r2SCAN meta-GGA run on HgMgSeTe in R3m finished: calculated direct gap Eg,dir = 0.670 eV
HSE06 hybrid DFT run on ZnMgS₂ in I4̄2d, +3% uniaxial strain along [110] finished: min. optical phonon freq. at Γ (imag. as negative) = 105.4 cm^-1
PET-OMAD-S (machine-learned potential) run on AuCa₂SrN in P4/mmm finished: bulk modulus B0 = 52 GPa
DFT (PBEsol) run on SrLaZn2Ga2 in P-3m1 (remark: without LO-TO splitting) finished: highest optical phonon frequency at Γ = 189 cm^-1
r2SCAN meta-GGA run on NbTa₅C₄ in P4/m, at 1.5 GPa finished: min. optical phonon freq. at Γ (imag. as negative) = 76.32 cm^-1
HSE06 hybrid DFT run on AlGa₄Sb₃As₂ in Imm2 finished: calculated VBM–CBM gap = 0.81 eV
r2SCAN meta-GGA run on ZnLaGe₃ in I4̄m2 finished: volume per atom = 21.2 Å3/atom
r2SCAN meta-GGA run on CsK3H4O4 in P1 finished: transverse wave speed cT in a polycrystalline solid = 1.953 km s⁻¹, ΘD (elastic) = 262.4 K
PBEsol on HSE06 bands + SOC run on B₃PAsSb in P3m1, +0.8% uniaxial strain along [0001] finished: directionally averaged electron mobility at room temperature = 855.3 cm²/Vs, μe along the stress axis at room temperature = 887.3 cm²/Vs, μn (⊥ stress, avg., 300 K) = 839.3 cm²/Vs, orientation-averaged mobility of holes at room temperature = 2140 cm²/Vs, 300 K mobility of holes in the loading direction = 706.6 cm²/Vs, average hole mobility perpendicular to the stress at room temperature = 2857 cm²/Vs
r²SCAN+SOC run on YB in Cmcm finished: calculated VBM–CBM gap = 0.00 eV
rSCAN run on Zn₃Pt₃Zr₂Hf in Amm2 (remark: doubtful: it includes the strain energy of another functional's geometry) finished: enthalpy of formation = -0.90 eV per atom
r2SCAN meta-GGA run on ZnSr₄ in Pm3̄m, on the lattice of Sr4Ag (remark: without LO-TO splitting) finished: highest optical phonon frequency at Γ = 150 cm^-1
AM05 run on GaNiP in F4̄3m finished: volume per atom = 13.7 Å3/atom
HISS+SOC run on Sc2SiO5 in I41/amd finished: calculated VBM–CBM gap = 5.47 eV
HSE06 hybrid DFT run on Ca2PdSe in R-3m finished: calculated direct gap Eg,dir = 0.560 eV
r2SCAN meta-GGA run on Cs₂HSeI in P2₁/m finished: calculated VBM–CBM gap = 3.57 eV
r2SCAN meta-GGA run on ScBiO₃ in R3c finished: min. optical phonon freq. at Γ (imag. as negative) = 75.65 cm^-1, isotropic average of the lattice thermal conductivity tensor at room temperature = 3.422 W/(m K), in-plane (⊥ c) lattice thermal conductivity at room temperature = 3.337 W/(m K), κl,avg (300 K, no isotope scattering) = 3.422 W/(m K)
PBEsol+SOC run on PtBaSi₃ in I4mm finished: DOS within ~0.2 eV of EF = 0.336 states/eV per atom
PBEsol+SOC run on Ga₂Co₂LaB in P4/mmm finished: net magnetization = 0.24 μB/atom
BEEF-vdW run on Ag₂BaGe₂ in I4/mmm finished: DOS within ~0.2 eV of EF = 0.385 states/eV per atom
DFT (PBEsol) run on Sr4P2BrI in R-3m finished: bulk modulus B0 = 32 GPa
r²SCAN+SOC run on AlSc₄AgSe₈ in P4̄2m finished: volume per atom = 29.0 Å3/atom
r2SCAN meta-GGA run on CaLiP in P6₃/mmc finished: D_calc = 2.239 g/cm3, mean nearest-neighbour distance = 2.658 Å, unit-cell edge length a = 4.244 Å, lattice constant c = 7.415 Å, average nearest-neighbor distance at the 12-coordinate Ca site = 3.072 Å
rev-vdW-DF2 run on SrBa₃Si₂S₈ in C2 finished: volume per atom = 27.8 Å3/atom